Calculated properties

r²SCAN+rVV10 gives the reaction O-AlBr2* + H2O → O-AlBr(OH)* + HBr (co-reactant's ligand exchange; following O-H* + AlBr3 → O-AlBr2* + HBr; the grafted Al is bonded to one O and one OH of the surface) on α-cristobalite SiO₂(101) surface with 4.9 single silanol groups/nm² (A_cell = 1.63 nm²) (remark: the saddle covers only part of the step) a zero-point correction to the activation barrier (from the adsorbed state) of -0.03 eV and a zero-point correction to the transition-state energy (relative to the separated reactants) of 0.08 eV.

HSE06-D3(BJ) on r²SCAN+rVV10 geometries gives a bilayer of GaSe-type GaInSe2 (Se-Ga-In-Se from the bottom) on SnSe2 in AbC CbbC stacking (stacking listed bottom to top, anions in uppercase, layers strained to a common in-plane lattice constant) (remark: not checked against measurements; sensitive to the layer spacing, which this method didn't relax) an energy relative to AbC AccA stacking of 123.66 meV per unit cell.

DFT (r2SCAN) gives a Zn atom (neighbours O at 1.91, 1.96, 2.02 and 2.11 Å; nearest metal Zn at 2.77 Å; 2.35 Å from the defect) at interstitial H (charge +1; as a hydroxyl; nearest metals Zn at 2.2 Å, Zn at 2.4 Å, Zn at 2.4 Å, Zn at 2.5 Å and Zn at 3.2 Å) in amorphous In-Ga-Zn oxide (In:Ga:Zn = 2:1:3) (remark: such values missed their lab check; a learned potential made the glass; includes a lasting rearrangement of the glass) a quadrupole coupling C_Q of ⁶⁷Zn of -24.5 MHz and a field-gradient asymmetry η of 0.51.

rev-vdW-DF2//r²SCAN+rVV10 gives GaMe3 adsorbed on bare α-Al2O3(1-102) (coverage 0.82 per nm², intact) (remark: not checked against measurements) an adsorption energy (negative if bound) of -1.49 eV.

DFT (r2SCAN) gives an O atom (bonded to 3 Ga; 2.71 Å from the defect) at an O vacancy holding one H (charge +1; as H on metal; the missing O was bonded to 2 Ga and 1 Zn; nearest metals Zn at 1.9 Å, Ga at 2.0 Å, Ga at 2.5 Å, Ga at 3.1 Å and Ga at 3.2 Å) in amorphous gallium-zinc oxide (2:1 Ga:Zn) (remark: such values missed their lab check; a learned potential made the glass) a quadrupole coupling C_Q of ¹⁷O of 5.68 MHz and a field-gradient asymmetry η of 0.42.

hybrid DFT (HSE06) gives a vacancy on the Zr sublattice paired with a vacancy on the O sublattice in ordered Hf₀.₅Zr₀.₅O₂ (No. 7) (O site, CN = 2 Hf + 1 Zr, ⟨d⟩ = 2.11 Å, M = 0 μB (q = +2) and 1 μB (q = +1), metastable geometry for q = +2) (remark: a lower electronic state was found; one charge would lose its carrier to a band; one vibration describes it poorly; the host also self-traps holes; such barriers missed their lab check, and real ones can be far lower) a classical capture barrier from the configuration-coordinate curves (hole capture at charge +1) of 0.49 eV and a Marcus capture barrier (hole capture at charge +1) of 0.41 eV.

LDA on rescaled PBEsol geometries gives the (20-23) surface of Co (P63/mmc) (unreconstructed, terrace ending in a close pair of planes, vicinal to (10-11), second lowest-energy edge termination in PBEsol, whose least coordinated atom is Co with 7 neighbours) (remark: not checked against measurements) a surface energy of 3.25 J/m2. Experimentally, Co (phase not stated) has a mean surface energy of 2.282 J/m² (high temperature, printed temperature unit doubtful).

DFT (r2SCAN) predicts that a Zn atom (bonded to 4 O; 2.29 Å from the defect) at interstitial H (charge +1; as a hydroxyl; nearest metals Zn at 2.3 Å, In at 2.6 Å, In at 2.6 Å, In at 2.6 Å and In at 3.0 Å) in a-InGaZnO (In:Ga:Zn = 3:1:1) (remark: such values missed their lab check; a learned potential made the glass; the structure isn't a minimum in HSE06; includes a lasting rearrangement of the glass) has a quadrupole coupling C_Q of ⁶⁷Zn of 17.3 MHz and a field-gradient asymmetry η of 0.72.

DFT (r2SCAN) gives bulk SiGe (F-43m) in which 3.12% of the germanium sites are occupied by beryllium (impurity density 7.3×10²⁰ cm⁻³) (ordered alloy phase, periodic dopants in the neutral charge state, undoped r2SCAN lattice vectors, spin-orbit effects omitted) (remark: not checked against measurements) a shift of the valence band edge on doping (aligned at the host's cores) of 0.171 eV, a spectral weight kept by the valence band edge of 96 %, a share of the valence band edge on Be of 3.2 %, a shift of the conduction band edge on doping (aligned at the host's cores) of 0.088 eV, a spectral weight kept by the conduction band edge of 99 % and a share of the conduction band edge on Be of 0.3 %.

RPBE on rescaled r²SCAN geometries predicts that P in an interstitial position in Ti₂N (No. 136) (host N forced off its site and replaced there by P, exposed to 1 bar PH₃ + 1 bar H₂, compound formation suppressed) (remark: not checked against measurements; the lowest interstitial has a host atom off its site, which may take a high barrier to reach; in the undisturbed crystal it would dissolve less, bind to vacancies more strongly and perhaps move faster) has a log10 of the solubility in P atoms per host atom (100 °C) of -10.0, a log10 of the solubility in P atoms per host atom (400 °C) of -5.2 and a log10 of the solubility in P atoms per host atom (800 °C) of -2.8.

rev-vdW-DF2 predicts that the band of the antisymmetric N-H stretch of NH2 bonded to Si (one mode per cell) at the reacting site after the step N-H* + SiMe3(NMe2) → N-SiMe3* + HNMe2 on Si(100)-(2×1), with one NH2 and one H on each dimer, and every NH2 on the same side of the row (1.2 nm² cell) (remark: not checked against measurements; the product may have lower forms) has an infrared intensity (per cell, field normal to the surface) of 1.7 km/mol.

DFT (r2SCAN) gives the O interstitial at the SiO₂/Si₀.₅Ge₀.₅(001) interface (Si₀.₅Ge₀.₅ strained to Si) (0.4 Å into the Si0.5Ge0.5 from interface 1, bonded to 1 Ge + 1 Si at charge 0) (remark: one site in one model; shallow levels aren't counted; includes a wider rearrangement of the stack) a stable charge across the gap of Si0.5Ge0.5 of 0.00 e.

DFT (r2SCAN) predicts that interstitial H at the threading edge (a-type) dislocation in AlN (P63mc) (Burgers vector 1/3⟨11-20⟩, line along [0001], glide plane (1-100), core structure: 4 ring, one defect per 10.0 Å of line) (remark: this method missed its lab check in Si; the clean core has a lower form, which was corrected for; the core shifts or is rebuilt, so it depends on the defects' spacing) has a binding energy to the dislocation (positive if they attract, charge +1) of 2.21 eV, a binding energy to the dislocation (positive if they attract, charge 0) of 3.23 eV and a binding energy to the dislocation (positive if they attract, charge -1) of 2.83 eV.

DFT (r2SCAN) gives a Ga atom (bonded to 4 O; 3.59 Å from the defect) at interstitial H (charge -1; as H on metal; nearest metals Ga at 1.5 Å, Zn at 2.2 Å, Ga at 2.7 Å, Ga at 3.0 Å and Ga at 3.3 Å) in amorphous Ga-Zn oxide (Ga:Zn = 5:1) (remark: such values missed their lab check; a learned potential made the glass; usually not the lowest form at this charge; includes a lasting rearrangement of the glass) a quadrupole coupling C_Q of ⁷¹Ga of -19.7 MHz and a field-gradient asymmetry η of 0.69.

LAK on r²SCAN geometries gives an O atom (neighbours Ga at 1.82 Å (which has 3 O), Ga at 1.87 Å (4 O), Ga at 1.91 Å (5 O); 3.06 Å from the defect) at an O vacancy holding one H (charge 0; as H on metal; the missing O was bonded to 1 In and 2 Ga; nearest metals Ga at 1.8 Å, Ga at 2.2 Å, In at 2.2 Å, Ga at 2.9 Å and Ga at 3.3 Å) in amorphous In-Ga oxide (In:Ga = 1:5) (remark: not checked against measurements; a learned potential made the glass; it may ionize in a larger cell; this form is never the stable one in HSE06) an isotropic ¹⁷O hyperfine coupling of -58.5 MHz, a principal ¹⁷O hyperfine value (smallest in size) of -50.8 MHz, a principal ¹⁷O hyperfine value (middle in size) of -51.1 MHz and a principal ¹⁷O hyperfine value (largest in size) of -73.6 MHz.

DFT (r2SCAN) gives an O vacancy near the interface of SiO₂ on Si₀.₇₅Ge₀.₂₅(110) strained to Si (0.1 Å into the Si0.75Ge0.25 from interface 1, total charge 0, reaction: Si-Si + H2O → Si-OH + H-Si) (remark: one path at one site in one model; an end point may not be fully relaxed; not checked against measurements) a forward barrier of 1.53 eV, a reverse barrier of 2.04 eV and a reaction energy (final less initial state) of -0.51 eV.

TASK on r²SCAN geometries predicts that InAlP₂:Zn (P-4m2, [Zn] = 3.4×10²⁰ cm⁻³, 3.12% of Al sites) (ordered alloy phase, periodic dopants in the neutral charge state, undoped r2SCAN lattice vectors, spin-orbit effects omitted) (remark: not checked against measurements) has a band velocity relative to the undoped band's (corrected for the array's band folding, at the Fermi surface) of 0.99, a spectral weight kept by the unfolded band (at the Fermi surface) of 84 %, a share of the band on Zn (at the Fermi surface) of 2.1 % and a share of the band on the replaced atom before doping (at the Fermi surface) of 0.2 %.

DFT (r2SCAN) predicts that F bound to the Al vacancy in AlTi₂N (No. 194) (F coordinated by 3 Ti) has a shortest F-Ti distance of 2.06 Å and a distance of F from the nearest ideal Al site (a vacated one) of 1.14 Å.

PBEsol on HSE06 geometries predicts that O on N's site next to interstitial H in BN (F-43m) (charge +1, spin 1/2, about C3v symmetry, nucleus: B with 1 H at 1.22 Å and 3 N at 1.51 Å, 1.22 Å from the atom with the most spin) (remark: this charge is never the stable one) has an isotropic ¹¹B hyperfine coupling a of 42.5 MHz, an axial ¹¹B hyperfine coupling b (A∥ = a + 2b) of 38.6 MHz, a quadrupole coupling eQVzz/h of ¹¹B of 0.08 MHz and a net spin on the atom (in its Voronoi cell) of 0.254 electrons.

r²SCAN on HSE06 geometries predicts that O in an interstitial position paired with a Ti dopant on a Si site in 4H-SiC (No. 186) (4H polytype, quasi-cubic silicon site, -1 charge state, spin-1/2, approximately Cs symmetry) (remark: this charge is never the stable one; sensitive to the k-mesh) has a net spin on all the C atoms of 0.20 electrons, a net spin on all the O atoms of 0.01 electrons, a net spin on all the Si atoms of 0.39 electrons and a net spin on all the Ti atoms of 0.41 electrons.

DFT (r2SCAN) gives Pt at the Rh/α-Al₂O₃ coincidence phase boundary, (111) plane of Rh against the Al-terminated (0001) plane of α-Al₂O₃ (solute at the most open of the Rh sites, 0.75 nm² of interface per solute, matching 3:1 surface unit cells, rotated 30°, Al₂O₃ at -2.2% and -2.2% strain) (remark: not checked against measurements; an idealized interface, with no sites tried inside the Al2O3; the cell's two interfaces act on each other across the thin layer; the host has moments that may be an artifact) a segregation energy from a substitutional site in bulk Rh (negative if bound) of 0.04 eV.

transition-state theory on r²SCAN+rVV10 predicts that the reaction Si-O + HBr → Si-Br + H-O of one molecule with one Si-O bond in amorphous Si₃₆F₈O₆₈ representing fluorosilicate glass (SiOF) with 7 at.% F (single typical site: bond length 1.62 Å, Si under attack with 4 O neighbors, departing O with 2 Si neighbors and a bond angle of 142°) (remark: not checked against measurements; the glass is a bond-switching model; the highest of 2 saddles; no tunnelling or back reaction) has a log10 of the prefactor in s⁻¹ (including the zero-point term, 900 °C) of 11.6.

ωB97M-V//ωB97X-D3(BJ) gives the gas-phase ligand exchange ScCp2Cl + AlH3 → ScHCpCl + AlH2Cp (remark: not checked against measurements) a reaction enthalpy at 298 K of 131.0 kJ/mol, a Gibbs energy of reaction at 100 °C and 1 bar of 115.8 kJ/mol, a Gibbs energy of reaction at 200 °C and 1 bar of 111.7 kJ/mol, a Gibbs energy of reaction at 300 °C and 1 bar of 107.6 kJ/mol and a Gibbs energy of reaction at 400 °C and 1 bar of 103.4 kJ/mol.

binary-encounter-Bethe (BEB) theory on G0W0 levels//ωB97X-D3(BJ) gives gaseous SeCl3 (name: selenium trichloride) (remark: not checked against measurements) an electron-impact ionization rate coefficient (Maxwellian electrons, kT = 2 eV) of 3.4e-16 m³/s, an electron-impact ionization rate coefficient (Maxwellian electrons, kT = 3 eV) of 3.1e-15 m³/s, an electron-impact ionization rate coefficient (Maxwellian electrons, kT = 5 eV) of 2.1e-14 m³/s and an electron-impact ionization rate coefficient (Maxwellian electrons, kT = 10 eV) of 1.1e-13 m³/s.